Calculated properties

amorphous ternary oxide containing gallium and zinc in a mole ratio of 2 to 1, Zn atom (neighbours O at 1.90, 1.98 and 2.04 Å; H at 1.72 Å; nearest metal Ga at 2.91 Å; 1.72 Å from the defect) at interstitial H (charge -1; as H on metal; nearest metals Zn at 1.7 Å, Zn at 1.7 Å, Ga at 2.5 Å, Ga at 3.1 Å and Ga at 3.3 Å) | LAK on r²SCAN geometries (remark: such values missed their lab check; a learned potential made the glass; usually not the lowest form at this charge; includes a lasting rearrangement of the glass) | zinc-67 quadrupolar coupling C_Q: 13.3 MHz | quadrupolar asymmetry parameter η_Q: 0.75
gaseous AlMe2(CH2tBu), name: dimethyl(neopentyl)aluminium | binary-encounter-Bethe (BEB) theory on G0W0 levels//ωB97X-D3(BJ) (remark: not checked against measurements) | total electron-impact ionization cross section at 10 eV: 0.0829 Å² | total electron-impact ionization cross section at 12 eV: 0.803 Å² | total electron-impact ionization cross section at 15 eV: 3.48 Å² | total electron-impact ionization cross section at 20 eV: 9.48 Å² | total electron-impact ionization cross section at 30 eV: 17.7 Å² | total electron-impact ionization cross section at 50 eV: 23.9 Å²